Computed values

PBE+D3(BJ) gives GaInSe2 [P-3m1] a bulk modulus B_0 of 28 GPa. DFT (PBEsol) gives GeSi5 [P3m1] a bulk modulus B_0 of 90 GPa. MACE-MPA-0 (machine-learned potential) predicts that TiMnO4 [Cmmm] (remark: not the ground state) has a bulk modulus B_0 of 194 GPa. PET-OMat-S (machine-learned potential) predicts that NiFe3B4 [Pm] has a bulk modulus B_0 of 258 GPa. DFT (PBEsol) predicts that KNi2Hg9 [P6/mmm] (remark: doubtful: it relaxed to a cell whose proportions differ from the given one's by over 8%) has a bulk modulus B_0 of 80 GPa. EAM (force field) gives Al5CuMoW [P4/mmm] a bulk modulus B_0 of 91 GPa. MACE-MPA-0 (machine-learned potential) gives Ru [Fm-3m] (at 4 GPa) a bulk modulus B_0 of 341 GPa. When Ru (P63/mmc) at ambient pressure is measured, the bulk modulus is 320.8 GPa (300 K). PET-OMAD-S (machine-learned potential) gives InAuTeSe [R3m] a bulk modulus B_0 of 68 GPa. EAM (force field) predicts that Ni9PtCo2 [P4/mmm] has a bulk modulus B_0 of 190 GPa. PET-OMat-S (machine-learned potential) gives InGa2As3 [Imm2] a bulk modulus B_0 of 55 GPa. MACE-MPA-0 (machine-learned potential) predicts that Co2CuTe4 [Fd-3m] has a bulk modulus B_0 of 71 GPa. GFN1-xTB (tight binding) predicts that YGa3N4 [P-43m] (lattice fixed to that of Ga3InN4) has a bulk modulus B_0 of 45 GPa.